Relaxed structures from a DFT study of Ca on Mg's site in MgZnO2 (Pmc21)

They can include metastable forms and reference structures, such as a clean host or a free molecule. Learned potentials proposed many of the starting structures, and made any amorphous part.

A periodic cell (CaMg15O32Zn16), relaxed in r2SCAN with forces of up to 0.27 eV/Å left:
64
Lattice="-6.5291 5.614 5.1527 -6.5291 5.614 -5.1527 -6.5291 -5.614 5.1527" pbc="T T T"
Mg -6.535 4.616 -2.507
O -8.194 3.736 -1.976
O -4.876 3.737 -1.977
O -9.819 6.522 -1.967
Mg -6.533 0.95 -0.014
Ca -13.062 0.98 0.032
Mg -9.73 0.967 0
Mg -3.336 0.967 -0.001
Zn -8.178 3.736 0.003
Zn -4.886 3.74 0.002
Zn -11.387 3.812 -0.002
Mg -13.063 6.567 0.008
Mg -9.79 6.573 -0.01
Zn -11.416 9.312 -0.001
O -6.533 4.696 0.527
O -8.122 1.867 0.599
O -4.944 1.869 0.598
O -13.065 4.689 0.592
O -9.761 4.732 0.622
O -11.418 7.44 0.592
O -11.215 1.995 0.666
O -13.064 10.094 0.695
Mg -6.535 4.631 2.492
Mg -9.801 -0.95 2.565
Mg -6.534 -0.95 2.587
Mg -3.269 -0.953 2.565
Zn -14.738 1.902 2.62
Zn -11.388 1.902 2.622
Zn -8.155 1.865 2.581
Zn -4.909 1.867 2.58
Mg -13.064 4.665 2.564
Mg -9.786 4.673 2.586
Zn -14.697 7.478 2.571
Zn -11.428 7.479 2.571
O -13.063 0.93 3.122
O -8.17 -1.858 3.158
O -4.899 -1.861 3.159
O -9.776 0.91 3.187
O -6.531 0.917 3.195
O -14.699 3.79 3.174
O -11.428 3.791 3.174
O -8.156 3.754 3.161
O -4.914 3.755 3.161
O -16.336 6.545 3.186
O -13.062 6.534 3.171
O -9.789 6.545 3.185
Zn -8.213 -1.804 5.15
Mg -13.064 0.971 5.13
Mg -9.806 0.96 5.143
Zn -8.186 3.701 5.152
Zn -14.693 3.773 5.151
Zn -11.437 3.774 5.152
O -8.178 1.827 5.744
O -14.7 1.887 5.688
O -11.426 1.887 5.685
O -16.339 4.706 5.747
O -9.792 4.707 5.747
O -8.379 -3.62 5.818
O -9.834 -0.88 5.777
O -13.065 4.707 5.771
Mg -9.812 -0.941 7.741
Zn -14.72 1.89 7.673
Zn -11.404 1.887 7.668
O -13.062 0.915 8.099

A periodic cell (CaMg15O32Zn16, charge +2), relaxed in r2SCAN with forces of up to 0.23 eV/Å left:
64
Lattice="-6.5291 5.614 5.1527 -6.5291 5.614 -5.1527 -6.5291 -5.614 5.1527" pbc="T T T"
Mg -6.466 4.773 -2.46
O -8.125 3.779 -2.093
O -4.868 3.755 -2.004
O -9.865 6.493 -1.974
Zn -8.151 3.725 -0.092
Zn -11.392 4.2 -0.085
Mg -9.71 0.779 0.027
Mg -6.567 0.958 -0.001
Mg -3.358 0.981 0.017
Zn -4.927 3.711 -0.024
Mg -9.813 6.632 -0.039
Zn -11.252 9.353 0.028
O -6.556 4.613 0.549
O -8.219 1.873 0.571
O -4.975 1.866 0.606
O -13.097 4.68 0.576
O -9.739 4.739 0.585
O -11.467 7.497 0.596
O -12.39 -0.26 0.761
O -11.486 0.951 0.95
Zn -8.141 1.85 2.545
Mg -6.52 4.601 2.504
Mg -9.772 4.674 2.549
Mg -9.737 -0.987 2.596
Mg -6.548 -0.981 2.573
Mg -3.271 -0.965 2.556
Zn -4.924 1.876 2.576
Mg -16.355 4.647 2.613
Mg -13.064 4.649 2.558
Zn -14.69 7.473 2.627
Zn -11.459 7.488 2.595
Zn -14.723 1.844 2.651
Zn -11.444 1.776 2.864
O -11.404 3.719 3.06
O -14.694 3.77 3.123
O -4.914 -1.948 3.228
O -9.724 0.89 3.21
O -6.542 0.888 3.187
O -4.925 3.75 3.235
O -8.149 3.752 3.186
O -16.35 6.534 3.231
O -13.071 6.51 3.179
O -9.821 6.522 3.194
O -8.12 -1.941 3.258
O -13.123 0.964 3.369
Ca -6.575 -3.985 4.755
Zn -8.5 3.575 5.05
Mg -6.566 0.998 5.143
Zn -14.57 3.715 5.077
Zn -11.471 3.791 5.063
Zn -8.337 -1.782 5.23
Mg -9.787 0.922 5.151
Mg -13.079 0.934 5.361
O -11.372 1.923 5.618
O -14.743 1.885 5.671
O -9.834 4.713 5.746
O -9.913 -0.872 5.817
O -8.181 1.86 5.779
O -16.145 4.577 5.798
O -13.024 4.709 5.768
O -8.397 -3.631 5.859
Zn -14.839 1.892 7.589
Zn -11.322 1.852 7.558
O -13.069 0.934 7.809

A periodic cell (CaMg39O80Zn40), relaxed in r2SCAN:
160
Lattice="13.0582 0 0 6.5291 5.614 -10.3053 6.5291 11.228 5.1527" pbc="T T T"
Mg 6.529 4.597 -7.678
Mg 9.793 4.656 -7.733
Mg 13.058 4.661 -7.741
Mg 16.323 4.656 -7.733
Zn 8.209 7.502 -7.683
Zn 11.431 7.488 -7.729
Zn 14.681 7.486 -7.727
Zn 17.903 7.506 -7.682
Mg 9.796 10.281 -7.732
Mg 13.056 10.275 -7.733
Mg 16.314 10.282 -7.732
Mg 19.585 10.279 -7.725
O 6.527 6.524 -7.195
O 9.818 6.516 -7.102
O 13.056 6.526 -7.122
O 16.297 6.516 -7.102
O 11.424 9.369 -7.141
O 14.687 9.369 -7.141
O 17.95 9.392 -7.123
O 21.218 9.389 -7.124
O 13.053 12.147 -7.126
O 16.316 12.153 -7.126
O 19.581 12.153 -7.128
O 22.846 12.152 -7.126
Zn 11.427 3.758 -5.171
Zn 14.695 3.758 -5.17
Mg 6.527 6.564 -5.197
Mg 13.057 6.567 -5.153
Zn 11.424 9.356 -5.151
Zn 14.683 9.356 -5.15
Mg 13.057 12.171 -5.152
Mg 16.334 12.164 -5.156
Mg 19.586 12.187 -5.154
Mg 22.837 12.163 -5.155
Zn 14.712 14.914 -5.159
Zn 24.461 14.912 -5.155
Zn 17.951 14.969 -5.156
Zn 21.218 14.967 -5.155
Zn 4.881 3.738 -5.131
Zn 8.177 3.739 -5.13
Mg 9.801 6.564 -5.138
Mg 16.313 6.564 -5.138
Zn 8.151 9.361 -5.139
Zn 17.954 9.362 -5.138
O 6.529 4.699 -4.569
O 8.152 7.465 -4.588
O 11.429 7.474 -4.561
O 14.685 7.474 -4.561
O 17.961 7.466 -4.588
O 9.79 10.297 -4.551
O 16.318 10.298 -4.551
O 11.409 13.04 -4.561
O 14.705 13.042 -4.561
O 17.954 13.089 -4.566
O 21.218 13.088 -4.565
O 16.316 15.929 -4.558
O 19.585 15.922 -4.561
O 22.855 15.927 -4.558
O 9.801 4.696 -4.535
O 13.06 4.694 -4.549
O 16.318 4.697 -4.533
O 13.054 10.302 -4.545
O 19.583 10.318 -4.541
O 13.058 15.706 -4.472
Zn 4.904 1.871 -2.574
Zn 8.16 1.871 -2.574
Zn 11.401 1.883 -2.622
Zn 14.718 1.882 -2.621
Mg 6.528 4.662 -2.59
Mg 9.794 4.662 -2.568
Mg 13.058 4.653 -2.576
Mg 16.321 4.662 -2.566
Zn 8.153 7.479 -2.594
Zn 11.427 7.487 -2.576
Zn 14.681 7.487 -2.576
Zn 17.958 7.479 -2.595
Mg 9.798 10.266 -2.585
Mg 13.058 10.272 -2.575
Mg 16.317 10.267 -2.585
Mg 19.587 10.28 -2.568
Zn 11.428 13.086 -2.576
Zn 14.698 13.087 -2.576
Zn 17.96 13.094 -2.571
Zn 21.223 13.095 -2.57
O 4.899 3.755 -1.993
O 8.158 3.755 -1.994
O 11.424 3.752 -1.983
O 14.69 3.751 -1.981
O 6.527 6.531 -1.982
O 9.789 6.539 -1.982
O 13.054 6.527 -1.973
O 16.322 6.54 -1.982
O 8.165 9.361 -2.014
O 11.428 9.367 -1.986
O 14.688 9.367 -1.985
O 17.95 9.361 -2.014
O 9.796 12.133 -1.982
O 13.062 12.143 -1.968
O 16.328 12.134 -1.982
O 19.591 12.149 -1.967
O 11.403 14.961 -1.962
O 14.713 14.962 -1.962
O 17.957 14.983 -2.005
O 21.217 14.984 -2.005
Mg 6.53 0.948 -0.011
Mg 3.333 0.965 -0.004
Mg 9.726 0.964 -0.003
Ca 13.057 0.972 0.045
Zn 4.907 3.755 0.002
Zn 8.155 3.755 0.001
Zn 11.383 3.809 0.009
Zn 14.731 3.808 0.012
Mg 6.528 6.582 -0.009
Mg 9.782 6.603 -0.009
Mg 13.057 6.577 -0.002
Mg 16.332 6.602 -0.009
Zn 8.171 9.367 -0.028
Zn 11.431 9.363 0.003
Zn 14.694 9.363 0.004
Zn 17.949 9.368 -0.029
Mg 9.805 12.181 -0.017
Mg 13.061 12.182 0.002
Mg 16.317 12.182 -0.017
Mg 19.59 12.196 0.015
O 19.589 10.3 0.544
O 17.938 13.104 0.548
O 21.242 13.104 0.55
O 4.94 1.876 0.59
O 8.12 1.876 0.59
O 3.301 4.747 0.604
O 6.531 4.716 0.603
O 9.758 4.749 0.604
O 13.057 4.702 0.604
O 8.153 7.496 0.582
O 11.426 7.481 0.584
O 14.689 7.481 0.585
O 17.962 7.496 0.582
O 9.795 10.313 0.598
O 13.062 10.311 0.604
O 16.326 10.315 0.6
O 11.43 13.082 0.592
O 14.692 13.082 0.593
O 1.837 1.982 0.665
O 11.221 1.983 0.665
Mg 6.528 10.24 2.506
Zn 4.891 7.481 2.572
Zn 8.152 7.481 2.571
Zn 11.417 7.486 2.575
Zn 14.686 7.486 2.576
Mg 9.79 10.274 2.571
Mg 13.058 10.269 2.574
Mg 16.326 10.273 2.573
O 19.588 12.138 2.971
O 8.157 9.369 3.156
O 11.422 9.37 3.16
O 14.693 9.37 3.161
O 17.958 9.368 3.158
O 9.798 12.146 3.178
O 13.06 12.14 3.173
O 16.322 12.146 3.178

A periodic cell (CaMg15O32Zn16), relaxed in HSE06:
64
Lattice="-6.5291 5.614 5.1527 -6.5291 5.614 -5.1527 -6.5291 -5.614 5.1527" pbc="T T T"
Mg -6.534 4.617 -2.513
O -8.191 3.737 -1.977
O -4.877 3.737 -1.977
O -9.817 6.526 -1.967
Ca -13.063 0.97 0.035
Mg -9.742 0.971 0.001
Mg -6.534 0.953 -0.013
Mg -3.326 0.971 0.001
Zn -8.181 3.736 0.001
Zn -4.888 3.736 0.001
Zn -11.387 3.803 -0.004
Mg -13.063 6.566 0.008
Mg -9.79 6.574 -0.008
Zn -11.419 9.315 -0.002
O -6.534 4.694 0.53
O -8.128 1.867 0.599
O -4.939 1.866 0.598
O -13.063 4.686 0.589
O -9.764 4.731 0.619
O -11.418 7.443 0.592
O -11.245 1.981 0.659
O -13.063 10.116 0.686
Mg -6.534 4.635 2.497
Mg -9.801 -0.95 2.565
Mg -6.534 -0.95 2.588
Mg -3.267 -0.949 2.566
Zn -14.735 1.902 2.618
Zn -11.391 1.902 2.618
Zn -8.157 1.865 2.58
Zn -4.911 1.865 2.58
Mg -13.063 4.666 2.563
Mg -9.786 4.673 2.585
Zn -14.699 7.48 2.57
Zn -11.426 7.479 2.57
O -13.063 0.929 3.123
O -8.17 -1.86 3.158
O -4.899 -1.86 3.158
O -9.78 0.911 3.186
O -6.534 0.918 3.194
O -14.698 3.789 3.175
O -11.428 3.79 3.175
O -8.156 3.753 3.16
O -4.912 3.753 3.16
O -16.339 6.546 3.183
O -13.063 6.536 3.168
O -9.787 6.545 3.183
Zn -8.211 -1.811 5.149
Mg -13.063 0.97 5.136
Mg -9.807 0.959 5.144
Zn -8.178 3.702 5.151
Zn -14.694 3.778 5.152
Zn -11.433 3.778 5.152
O -8.179 1.828 5.744
O -14.7 1.891 5.69
O -11.426 1.891 5.69
O -16.341 4.709 5.746
O -9.785 4.708 5.746
O -8.351 -3.634 5.811
O -9.833 -0.883 5.772
O -13.063 4.709 5.769
Mg -9.812 -0.941 7.739
Zn -14.713 1.886 7.675
Zn -11.413 1.886 7.674
O -13.063 0.914 8.129

A periodic cell (CaMg15O32Zn16, charge +2), relaxed in HSE06 with forces of up to 0.23 eV/Å left:
64
Lattice="-6.5291 5.614 5.1527 -6.5291 5.614 -5.1527 -6.5291 -5.614 5.1527" pbc="T T T"
Mg -6.465 4.776 -2.451
O -8.125 3.781 -2.089
O -4.871 3.753 -1.998
O -9.867 6.496 -1.973
Zn -8.157 3.724 -0.089
Zn -11.391 4.212 -0.097
Mg -9.712 0.78 0.018
Mg -6.562 0.959 0.002
Mg -3.348 0.987 0.013
Zn -4.919 3.714 -0.018
Mg -9.811 6.635 -0.036
Zn -11.251 9.355 0.018
O -8.219 1.869 0.569
O -4.967 1.866 0.606
O -6.556 4.612 0.551
O -13.087 4.68 0.577
O -9.746 4.742 0.586
O -11.468 7.501 0.596
O -12.385 -0.246 0.766
O -11.504 0.942 0.928
Zn -8.149 1.848 2.542
Mg -6.522 4.601 2.507
Mg -9.743 -0.986 2.596
Mg -6.551 -0.984 2.575
Mg -3.268 -0.961 2.554
Zn -14.731 1.853 2.649
Zn -4.932 1.869 2.577
Mg -16.353 4.648 2.61
Mg -13.061 4.652 2.562
Mg -9.779 4.675 2.55
Zn -14.685 7.478 2.62
Zn -11.46 7.486 2.594
Zn -11.456 1.774 2.865
O -11.406 3.716 3.069
O -14.693 3.776 3.125
O -4.914 -1.947 3.227
O -9.734 0.89 3.21
O -6.55 0.886 3.186
O -4.923 3.748 3.228
O -8.154 3.752 3.182
O -16.344 6.535 3.223
O -13.072 6.513 3.18
O -9.819 6.524 3.189
O -8.122 -1.944 3.258
O -13.132 0.965 3.37
Ca -6.577 -4.025 4.762
Zn -8.506 3.572 5.04
Mg -6.566 1.001 5.142
Zn -14.577 3.718 5.078
Zn -11.469 3.793 5.073
Zn -8.323 -1.789 5.23
Mg -9.784 0.92 5.151
Mg -13.079 0.936 5.366
O -11.367 1.921 5.626
O -14.742 1.887 5.674
O -9.828 4.718 5.743
O -8.37 -3.641 5.847
O -9.897 -0.874 5.814
O -8.18 1.865 5.773
O -16.151 4.582 5.797
O -13.026 4.707 5.767
Zn -11.325 1.849 7.566
Zn -14.832 1.889 7.59
O -13.067 0.931 7.842

A periodic cell (CaMg15O32Zn16, charge +2), relaxed in DD-RSH-CAM with forces of up to 0.19 eV/Å left:
64
Lattice="-6.5291 5.614 5.1527 -6.5291 5.614 -5.1527 -6.5291 -5.614 5.1527" pbc="T T T"
Mg -6.457 4.772 -2.415
O -8.128 3.789 -2.08
O -4.865 3.754 -1.984
O -9.862 6.5 -1.957
Zn -8.167 3.723 -0.078
Zn -11.41 4.225 -0.133
Mg -9.698 0.763 0.011
Mg -6.562 0.956 -0.005
Mg -3.359 0.985 0.006
Zn -4.911 3.71 -0.005
Mg -9.805 6.619 -0.025
Zn -11.23 9.346 0.008
O -6.555 4.616 0.538
O -8.217 1.859 0.566
O -4.972 1.857 0.607
O -13.092 4.696 0.579
O -9.762 4.734 0.583
O -11.463 7.496 0.591
O -12.323 -0.258 0.823
O -11.477 0.913 0.944
Mg -3.257 -0.942 2.543
Zn -8.152 1.841 2.54
Mg -6.526 4.612 2.483
Mg -9.791 4.687 2.541
Mg -9.751 -0.974 2.594
Mg -6.556 -0.962 2.562
Zn -4.926 1.868 2.581
Mg -13.062 4.663 2.557
Zn -14.691 7.484 2.618
Zn -11.457 7.49 2.593
Zn -14.738 1.865 2.652
Zn -11.444 1.781 2.876
O -11.41 3.728 3.083
O -14.692 3.785 3.128
O -8.125 -1.919 3.238
O -4.913 -1.918 3.192
O -9.732 0.893 3.226
O -6.545 0.897 3.194
O -8.161 3.756 3.16
O -4.927 3.762 3.218
O -16.352 6.536 3.222
O -13.074 6.521 3.178
O -9.816 6.529 3.185
O -13.126 0.97 3.358
Ca -6.613 -4.133 4.813
Zn -8.53 3.559 5.016
Mg -6.57 1.004 5.145
Zn -14.577 3.714 5.084
Zn -11.472 3.794 5.085
Zn -8.307 -1.793 5.214
Mg -9.788 0.905 5.159
Mg -13.08 0.93 5.341
O -11.373 1.911 5.621
O -14.736 1.876 5.674
O -9.827 4.717 5.738
O -9.886 -0.883 5.812
O -8.188 1.862 5.768
O -16.144 4.576 5.797
O -13.03 4.711 5.761
O -8.392 -3.64 5.85
Zn -14.818 1.899 7.598
Zn -11.341 1.86 7.568
Mg -9.822 -0.957 7.751
O -13.069 0.933 7.864

A periodic cell (CaMg15O32Zn16), relaxed in DD-RSH-CAM:
64
Lattice="-6.5291 5.614 5.1527 -6.5291 5.614 -5.1527 -6.5291 -5.614 5.1527" pbc="T T T"
Mg -6.534 4.621 -2.518
O -8.19 3.742 -1.98
O -4.878 3.742 -1.98
O -9.818 6.527 -1.962
Mg -6.534 0.948 -0.01
Ca -13.063 0.961 0.039
Mg -9.742 0.967 0.002
Mg -3.326 0.967 0.002
Zn -8.178 3.737 0
Zn -4.891 3.737 0
Zn -11.385 3.801 -0.001
Mg -13.063 6.557 0.007
Mg -9.791 6.566 -0.009
Zn -11.418 9.311 0
O -6.534 4.695 0.539
O -8.129 1.862 0.593
O -4.939 1.861 0.593
O -13.063 4.685 0.596
O -9.764 4.731 0.622
O -11.418 7.435 0.588
O -11.244 1.974 0.656
O -13.063 10.109 0.688
Mg -6.534 4.646 2.5
Mg -9.802 -0.942 2.567
Mg -6.534 -0.944 2.587
Mg -3.266 -0.942 2.567
Zn -14.738 1.904 2.618
Zn -11.388 1.904 2.618
Zn -8.156 1.865 2.579
Zn -4.912 1.865 2.579
Mg -13.063 4.673 2.566
Mg -9.785 4.681 2.584
Zn -14.699 7.48 2.571
Zn -11.427 7.479 2.571
O -13.063 0.929 3.124
O -8.171 -1.853 3.154
O -4.897 -1.852 3.154
O -9.779 0.913 3.191
O -6.534 0.917 3.197
O -14.7 3.796 3.171
O -11.426 3.796 3.172
O -8.156 3.758 3.156
O -4.912 3.758 3.156
O -16.339 6.547 3.187
O -13.063 6.537 3.175
O -9.787 6.547 3.187
Mg -13.063 0.963 5.134
Mg -9.806 0.951 5.144
Zn -8.212 -1.813 5.151
Zn -8.179 3.697 5.153
Zn -14.694 3.777 5.151
Zn -11.432 3.777 5.151
O -8.179 1.821 5.741
O -14.701 1.885 5.683
O -11.425 1.884 5.683
O -8.352 -3.64 5.808
O -9.833 -0.884 5.775
O -16.34 4.708 5.751
O -13.063 4.709 5.772
O -9.786 4.708 5.751
Mg -9.812 -0.933 7.738
Zn -14.713 1.888 7.671
Zn -11.413 1.889 7.67
O -13.063 0.918 8.132

A periodic cell (CaMg15O32Zn16, charge +1, net moment 1 μB), relaxed in DD-RSH-CAM with forces of up to 0.13 eV/Å left:
64
Lattice="-6.5291 5.614 5.1527 -6.5291 5.614 -5.1527 -6.5291 -5.614 5.1527" pbc="T T T"
Mg -6.534 4.631 -2.294
O -8.204 3.746 -1.973
O -4.862 3.748 -1.972
O -9.819 6.541 -1.96
Zn -11.255 9.25 -0.074
Mg -9.739 0.984 -0.01
Mg -6.534 0.956 -0.019
Mg -3.329 0.985 -0.009
Zn -8.209 3.729 0.015
Zn -4.856 3.73 0.015
Zn -11.397 3.8 -0.008
Mg -9.785 6.556 -0.008
Ca -13.065 0.957 0.057
O -6.533 4.706 0.466
O -8.128 1.865 0.592
O -4.939 1.866 0.594
O -11.268 1.959 0.644
O -13.063 4.692 0.596
O -9.78 4.728 0.614
O -11.42 7.457 0.587
O -13.065 9.973 0.761
Mg -6.535 4.655 2.444
Mg -9.788 -0.931 2.575
Mg -6.533 -0.931 2.59
Mg -3.278 -0.932 2.575
Zn -14.75 1.921 2.616
Zn -11.374 1.921 2.613
Zn -8.152 1.86 2.566
Zn -4.914 1.863 2.568
Mg -13.062 4.678 2.564
Mg -9.799 4.695 2.563
Zn -14.701 7.482 2.583
Zn -11.423 7.483 2.584
O -13.061 0.941 3.105
O -8.155 3.776 3.145
O -4.916 3.779 3.147
O -8.163 -1.85 3.154
O -4.904 -1.851 3.153
O -9.776 0.928 3.196
O -6.533 0.935 3.196
O -14.701 3.802 3.182
O -11.423 3.802 3.18
O -16.337 6.549 3.178
O -13.062 6.547 3.166
O -9.787 6.548 3.18
Zn -8.198 -1.816 5.146
Mg -9.812 0.942 5.148
Mg -13.061 1.002 5.133
Zn -8.343 3.637 5.076
Mg -6.532 0.943 5.154
Zn -14.672 3.79 5.158
Zn -11.453 3.79 5.156
O -8.174 1.844 5.738
O -14.705 1.896 5.689
O -11.419 1.898 5.689
O -16.34 4.725 5.749
O -9.786 4.725 5.749
O -8.329 -3.656 5.8
O -9.814 -0.885 5.769
O -13.062 4.724 5.775
Mg -9.798 -0.921 7.719
Zn -14.712 1.895 7.677
Zn -11.415 1.894 7.677
O -13.063 0.906 8.162

A periodic cell (CaMg15O32Zn16, charge +1, net moment 1 μB), relaxed in HSE06 with forces of up to 0.11 eV/Å left:
64
Lattice="-6.5291 5.614 5.1527 -6.5291 5.614 -5.1527 -6.5291 -5.614 5.1527" pbc="T T T"
Mg -6.533 4.609 -2.504
O -8.196 3.737 -1.976
O -4.871 3.74 -1.973
O -9.818 6.531 -1.967
Ca -13.071 0.981 0.044
Mg -9.736 0.975 -0.004
Mg -6.533 0.957 -0.014
Mg -3.33 0.973 -0.003
Zn -8.178 3.737 -0.002
Zn -4.887 3.74 0
Zn -11.389 3.799 -0.005
Mg -13.059 6.574 0.015
Mg -9.787 6.577 -0.003
Zn -11.414 9.308 -0.007
O -6.534 4.697 0.525
O -8.126 1.876 0.603
O -4.94 1.877 0.603
O -13.063 4.687 0.585
O -9.765 4.726 0.613
O -11.415 7.444 0.596
O -11.244 1.98 0.661
O -13.063 10.121 0.683
Mg -6.535 4.638 2.497
Mg -9.794 -0.952 2.566
Mg -6.532 -0.951 2.591
Mg -3.272 -0.95 2.566
Zn -14.738 1.907 2.619
Zn -11.387 1.907 2.617
Zn -8.152 1.871 2.579
Zn -4.913 1.871 2.58
Mg -13.063 4.67 2.563
Mg -9.788 4.676 2.584
Zn -14.697 7.485 2.571
Zn -11.426 7.487 2.571
O -13.061 0.931 3.112
O -8.166 -1.862 3.165
O -4.899 -1.864 3.164
O -9.777 0.917 3.183
O -6.532 0.922 3.196
O -14.697 3.787 3.178
O -11.43 3.787 3.176
O -8.157 3.754 3.16
O -4.912 3.755 3.161
O -13.062 6.542 3.167
O -16.338 6.551 3.177
O -9.787 6.551 3.178
Zn -8.21 -1.814 5.148
Mg -13.063 0.976 5.133
Mg -9.806 0.966 5.147
Zn -8.185 3.705 5.143
Zn -14.694 3.778 5.152
Zn -11.432 3.781 5.152
O -8.176 1.841 5.748
O -14.697 1.897 5.692
O -11.427 1.897 5.689
O -16.342 4.708 5.741
O -9.787 4.709 5.744
O -8.356 -3.63 5.817
O -9.83 -0.882 5.768
O -13.064 4.709 5.767
Mg -9.81 -0.94 7.738
Zn -14.709 1.89 7.675
Zn -11.414 1.89 7.671
O -13.061 0.918 8.133
